Task: estimate the RPBE ΔSCF on r²SCAN+rVV10 geometries result for a Cl atom (bonded to 3 Pd of the surface) of reacted HCl (split into Cl (on Pd) and H (on Pd)) on clean Pd(111) (surface coverage 0.95 nm⁻²) (remark: other products may be lower).
Answer: Cl 2p3/2 core-level binding energy relative to EF (calibrated against one experimental peak) 198.04 eV

Q: What does r²SCAN molecular dynamics give for one impact of a neutral 25 eV Ar atom on free sheet of graphene (incidence: normal, aim offset: 0.1 Å from center of widest top-layer gap, impact parameters: 1.32 Å (C, top) and 1.36 Å (C, top), slab: 0 K, depth origin: highest host atom (negative = above)) (remark: one trajectory, not a mean)?
A: The distance of the incident particle from the nearest target atom 1.2 fs into the simulation is 3.43 Å, the distance of the incident particle from the nearest target atom 7.1 fs into the simulation is 2.85 Å, the distance of the incident particle from the nearest target atom 13.2 fs into the simulation is 2.31 Å, the distance of the incident particle from the nearest target atom 20.4 fs into the simulation is 1.94 Å, the distance of the incident particle from the nearest target atom 22.3 fs into the simulation is 1.92 Å and the distance of the incident particle from the nearest target atom 48 fs into the simulation is 2.95 Å.

Task: estimate the r²SCAN+rVV10 result for the reaction NH3(g) → N(surface) + 3/2 H2(g) on N-adsorbed Si(100) (θ = 6.8 N/nm², clean starting surface: p(2×2), buckled dimers) (1.18 nm² surface cell) (remark: this method missed its lab check on metals; a rebuilt layer, which a real surface needn't reach).
Answer: mean reaction energy between zero coverage and this coverage -0.41 eV

Task: estimate the r²SCAN on r²SCAN+rVV10 geometries result for the reaction Si-O + HBr → Si-Br + H-O of one molecule with one Si-O bond in amorphous HfSiO4 (at one 1.6 Å bond picked for a low transition state and for a low product, with the attacked Si bonded to 4 O, and the leaving O to 2 Si at an angle of 130° to the bond) (remark: not checked against measurements; a learned potential made the glass; other bonds change too; the search is unsure in glasses with a metal).
Answer: energy of the pre-reaction complex relative to the gas-phase molecule and the bare glass 0.68 eV

Task: estimate the r²SCAN+rVV10 result for HfCp(NMe2)3 adsorbed on bare monoclinic HfO2(001) (molecular adsorption, coverage 0.95 nm⁻²) (remark: not checked against measurements; partly dissociated, with a bond stretched by over 18%; the surface is metastable, as it has a lower form; a bond of the surface opens).
Answer: adsorption energy E_ads (negative = exothermic) -4.12 eV

Task: estimate the LAK on r²SCAN geometries result for an In atom (bonded to 6 O; 3.68 Å from the defect) at an O vacancy with one H 4.3 Å away (charge -1; as H on metal; the missing O was bonded to 1 In and 2 Ga; the metals nearest to the vacant site are Ga at 1.6 Å, Ga at 1.7 Å, In at 1.8 Å, Ga at 2.7 Å and Ga at 4.2 Å) in non-crystalline In-Ga oxide of metal composition In:Ga = 1:1 (remark: such values missed their lab check, which had only other elements; a learned potential made the glass; metals trap two of the electrons, and in HSE06 such forms are almost never as stable as charge +1).
Answer: ¹¹⁵In C_Q 186 MHz

Task: estimate the PBEsol result for a single Fe adatom on Ir(111) (remark: the same calculation in r2SCAN+rVV10 missed its lab check on metal adatoms).
Answer: atomic adsorption energy with respect to the isolated atom (negative means binding) -4.895 eV

Task: estimate the PBEsol result for the band of the O-H stretch of weakly hydrogen-bonded OH bonded to two Al (the higher in wavenumber of 2 such; one mode per cell) at the reacting site before the step O-SiMe3* + TiCl4 → O-TiCl3* + SiMe3Cl (earlier: SiMe3(NMe2) binds at O-H and loses NMe2 as HNMe2) on hydroxylated α-Al2O3(0001), with 15.3 bridging OH per nm² (1.4 nm² cell).
Answer: average length of the stretching bonds 0.967 Å